We ran DFT-HSE06 on TiSi2-type RuAl₂ ((001)-plane biaxial strain: -1%) and found that its calculated minimum vertical band gap is 1.766 eV, its strain energy per atom is 3.419 meV per atom and its average in-plane stress (tensile positive) is -4.111 GPa.
We ran r2SCAN+D3(BJ) on C₈H₄Cl₂N₂ (C2/c) and found that its calculated minimum vertical band gap is 2.821 eV.
When Ba₂SrTi₃O₉ (Amm2) ((010)-plane biaxial strain: -3%) is calculated with DFT-r2SCAN, the calculated minimum vertical band gap is 2.629 eV.
We ran DFT (LDA) on Zn2Hg2SSe3 (P3m1) (+2.4% biaxial strain in the (0001) plane, other dimensions held) (remark: doubtful: the gap is so narrow that the bands may be crossed or inverted) and found that its calculated minimum vertical band gap is 0.070 eV.
We ran DFT-r2SCAN on Tl₂TeCl₄Br₂ (I4/mmm) and found that its calculated minimum vertical band gap is 2.668 eV.
When BaLaAuTe3 (Cmcm) is calculated with DFT-r2SCAN, the calculated minimum vertical band gap is 1.337 eV.
When Al₆PAs₅ (R3) is calculated with LC-ωPBE, the calculated minimum vertical band gap is 7.267 eV.
We ran DFT-HSE06 on Ga4Al2N5P (Cm) (at 2 GPa) and found that its calculated minimum vertical band gap is 1.099 eV and its median energy of optical excitations is 7.880 eV.
We ran DFT-r2SCAN on SiSn (F-43m) and found that its calculated minimum vertical band gap is 1.023 eV.
When In5Ga3Se7S (P3m1) (+2.4% biaxial strain in the (0001) plane) is calculated with evGW@r2SCAN, the calculated minimum vertical band gap is 1.219 eV.
When CH₃SiNO (Pnma) (at a pressure of 6 GPa) is calculated with GW (G₀W₀@HSE06), the calculated minimum vertical band gap is 8.692 eV.
We ran PBE0 on Sn4Ge4SeSTe6 (Pm) (-1% biaxial strain in the (001) plane) and found that its calculated minimum vertical band gap is 1.096 eV.
We ran DFT-HSE06 on BeCd₆S₇ (R3m) and found that its calculated minimum vertical band gap is 2.284 eV.
When Al₂GeTe (I4̄2d) (at a pressure of 4 GPa) is calculated with SCAN, the calculated minimum vertical band gap is 1.162 eV.
When KH2PO3S (Cm) is calculated with PBE0@PBE, the calculated minimum vertical band gap is 6.825 eV.
We ran HSE06+D3(BJ) on C₂₂H₁₂S₂ (P2₁) (at a pressure of 6 GPa) and found that its calculated minimum vertical band gap is 1.717 eV and its hole effective mass (harmonic mean over directions) is 1.599 m_e.
We ran HSE03 on BaGe4O9 (P321) (+1.6% biaxial strain in the (11-20) plane) and found that its calculated minimum vertical band gap is 4.830 eV.
We ran DFT (LDA) on tin(IV) selenide (P3̄m1) (constrained to the SnS₂ lattice) and found that its calculated minimum vertical band gap is 1.071 eV. Experimentally, unstrained SnSe2 (CdI2 type, P-3m1) has a smallest direct gap of 1.97 eV (single crystal, 77 K, allowed direct transitions, optical absorption edge).
We ran DFT-HSE06 on SrLiAs (P63/mmc) and found that its calculated minimum vertical band gap is 1.935 eV.
We ran DFT (LDA) on C4H10N2S4 (P21/c) (+3% shear strain between [010] and [001]) and found that its calculated minimum vertical band gap is 0.605 eV.
We ran HSE06+D3(BJ) on CH₆F₆N₃As (R3̄m) (at a pressure of 1.5 GPa) and found that its calculated minimum vertical band gap is 5.412 eV.
We ran M06-SX on ordered Cd₀.₂₅Hg₀.₇₅Te (Pmn2₁) ((001)-plane biaxial strain: -0.75%) and found that its calculated minimum vertical band gap is 0.465 eV.
When GaBNP (C2/m) is calculated with HSE03, the calculated minimum vertical band gap is 2.549 eV.
We ran DFT-HSE06 on Y2TaNbO8 (P2) and found that its calculated minimum vertical band gap is 5.421 eV and its median energy of optical excitations is 10.20 eV.
We ran DD-r2SCANH on C₁₄H₁₀N₄O₄ (P1̄) (at a pressure of 1 GPa) and found that its calculated minimum vertical band gap is 6.288 eV.
We ran HSE06@PBE on Ta₂MoO₈ (Cmm2) (shear strain of +4.5% between the [010] and [001] directions) (remark: doubtful: the cells may differ in a second way, such as a distortion that only some of them made, so their differences needn't come from the stated change) and found that its calculated minimum vertical band gap is 3.240 eV.
When Na₆CrS₄ (P6₃mc) (NM calculation) is calculated with DFT-HSE06, the calculated minimum vertical band gap is 1.535 eV.
We ran evGW0@r2SCAN on Fe₃AlInSi₃ (P1̄) (+2% equibiaxial strain in (001), other strain components zero) (remark: doubtful) and found that its calculated minimum vertical band gap is 0.804 eV.
When ordered In₀.₃Ga₀.₁Al₀.₆As₀.₆Sb₀.₄ (C2) is calculated with vdW-DF3-opt2, the calculated minimum vertical band gap is 0.558 eV.
When YLuO3 (R-3c) is calculated with DFT-HSE06, the calculated minimum vertical band gap is 4.840 eV.
We ran DFT-HSE06 on Na₂Te₅ (C2/m) and found that its calculated minimum vertical band gap is 0.674 eV.
We ran GW (G₀W₀@PBEsol) on ordered TlBr₀.₈I₀.₂ (C2/m) and found that its calculated minimum vertical band gap is 3.036 eV.